Simulation summary

## polar o-HfO2 with 6.25% of the cations replaced by Sc and 1.56% of the O sites left vacant as compensation, (001) film, ε_xx = ε_yy = -1%, single SQS cell (Hf30Sc2O63)
r²SCAN results
remark: not checked against measurements
mean static permittivity (at fixed strain): 20.6
static permittivity normal to the film (at fixed strain): 21.8
mean optical permittivity: 4.68
static permittivity along the long axis a (at fixed strain): 18.3
static permittivity along b (at fixed strain): 21.6
static permittivity along the polar axis c (at fixed strain): 21.8